First-principles data

compound & space group & method & remark & net moment [μB per atom] & expt. \\
\hline
CaHf₃C₂N₂ & R3̄m, rhombohedral & r2SCAN & - & 0.00 & - \\
CaIr6Si4 & P-6m2 & r2SCAN & - & 0.00 & - \\
lithium beryllium nitride (LiBeN) & P4/nmm, tetragonal & vdW-DF3-opt2 & - & 0.00 & - \\
BeGeN2 & P-4m2 & r2SCAN+rVV10 & - & 0.00 & - \\
SrMg₃Zn₂ intermetallic & P6/mmm, hexagonal & r2SCAN & - & 0.00 & - \\
bismuth mercury oxide (Bi₂HgO₄) & C2/m, monoclinic & r2SCAN+rVV10 & - & 0.00 & - \\
Cd4TeSeS2 & I-42m & r2SCAN+rVV10 & - & 0.00 & - \\
Sc2Mo7C9 & P-6m2 & r2SCAN & - & 0.00 & - \\
Li₂Y₂MgHfZr₃N₈ & Cm, monoclinic & r2SCAN & - & 0.00 & - \\
orthorhombic RuTe₂ & - & r2SCAN & - & 0.00 & - \\
sodium silver gallium telluride (NaAgGa₂Te₄) & I4̄2m, tetragonal & r2SCAN+rVV10 & - & 0.00 & - \\
IrAsTe & P2₁3, cubic & r2SCAN+rVV10 & - & 0.00 & - \\
manganese titanium oxide (MnTi₂O₅) & P1̄, triclinic & r2SCAN+U & - & 0.00 & - \\
C₇H₁₀BN₃ & Cc, monoclinic & r2SCAN+D4 & - & 0.00 & - \\
gallium tin telluride (Ga₄SnTe₉) & P4, tetragonal & r2SCAN+rVV10 & - & 0.00 & - \\
Heusler Co₂FeSi & - & r2SCAN & - & 1.50 & saturation moment per atom = 1.48 μB (full Heusler) \\
niobium vanadium oxide (NbV₂O₆) & Pc, monoclinic & r2SCAN+U & - & 0.33 & - \\
Ra6TmAc(BO3)6 & R-3 & r2SCAN & 4f moments left out & 0.00 & - \\
MgPtIn intermetallic & F4̄3m, cubic & r2SCAN & - & 0.00 & - \\
scandium cobalt boride (ScCoB₄) & Cmmm, orthorhombic & r2SCAN & - & 0.00 & - \\
Au₂SbAsTe₂ & P2₁/c, monoclinic & r2SCAN+rVV10 & - & 0.00 & - \\
magnesium nickel cobalt oxide (MgNi₃CoO₈) & P1̄, triclinic & r2SCAN+U & - & 0.08 & - \\
MoAlP & I4mm & r2SCAN & - & 0.00 & - \\
NiAs-type VP & - & r2SCAN & - & 0.00 & - \\